With AM05, we obtain for TaW2MoN4 (P-6m2) (remark: doubtful: it includes the strain energy of another functional's geometry) an E_form of -0.77 eV atom⁻¹.